Simulation summary

* a 6-atom Al cluster on β-Si3N4(10-10) with 4.5 NH2 and 4.5 NH per nm², lowest form found, unreacted with the surface: PBEsol (remark: the same calculation in r2SCAN+rVV10 missed its lab check; a cluster changed between flat and heaped in this method; the flat form isn't level) E/atom above the bulk metal 1.20 eV, mean adsorption energy per atom relative to free atoms (positive = exothermic) 2.61 eV, energy to split into supported clusters of 4 and 2 atoms 2.15 eV, energy to split into supported clusters of 3 and 3 atoms 2.11 eV
* Zn2 cluster on freestanding monolayer MoS2 with one in 16 top S atoms missing, most stable structure located, not reacted with the substrate: r2SCAN+rVV10 (remark: this method missed its lab check; the flat form isn't level) E/atom above the bulk metal 0.60 eV, mean adsorption energy per atom relative to free atoms (positive = exothermic) 1.09 eV
* 6-atom rhenium cluster adsorbed on the α-cristobalite SiO2(101) surface bearing 2.4 trimethylsiloxy and 2.4 OH groups per nm², most stable structure located, not reacted with the substrate: PBEsol (remark: the same calculation in r2SCAN+rVV10 missed its lab check; may include a change of the surface itself; an atom lies within the surface; rests on an intact structure that is metastable against reacting with the surface) E/atom above the bulk metal 3.51 eV, mean adsorption energy per atom relative to free atoms (positive = exothermic) 5.28 eV, energy to split into supported clusters of 4 and 2 atoms 8.04 eV
* Nb_4 on clean Si(100)-p(2×2) with buckled dimers, most stable structure located, not reacted with the substrate: PBEsol (remark: the same calculation in r2SCAN+rVV10 missed its lab check; an atom lies within the surface; may include a change of the surface itself; a cluster fell apart in this method; the flat form isn't level) E/atom above the bulk metal 0.61 eV
* a 4-atom Mg cluster on bare InP(110), lowest form found, unreacted with the surface: PBEsol (remark: the same calculation in r2SCAN+rVV10 missed its lab check; a much lower form may have been missed; rests on an intact structure that is metastable against reacting with the surface; the flat form isn't level) E/atom above the bulk metal 0.23 eV, mean adsorption energy per atom relative to free atoms (positive = exothermic) 1.49 eV, energy to split into supported clusters of 2 and 2 atoms 0.14 eV
* 6-atom Au cluster on TiN(111) terminated by a complete F layer at the positions of the next N layer, most stable structure located, not reacted with the substrate: r2SCAN+rVV10 (remark: this method missed its lab check; a larger cell may hold a lower, longer shape; an idealized termination) E/atom above the bulk metal 1.50 eV, mean adsorption energy per atom relative to free atoms (positive = exothermic) 2.32 eV
* W_6 on a bare (110)-oriented rutile TiO2 substrate, most stable structure located, not reacted with the substrate: r2SCAN+rVV10 (remark: this method missed its lab check; depends on the slab's thickness) E/atom above the bulk metal 2.48 eV, mean adsorption energy per atom relative to free atoms (positive = exothermic) 5.88 eV
* a 5-atom Zn cluster on monolayer 1T-SnS2, lowest form found, unreacted with the surface: PBEsol (remark: the same calculation in r2SCAN+rVV10 missed its lab check; rests on an intact structure that is metastable against reacting with the surface) E/atom above the bulk metal 0.68 eV, mean adsorption energy per atom relative to free atoms (positive = exothermic) 0.90 eV, energy to split into supported clusters of 3 and 2 atoms 0.23 eV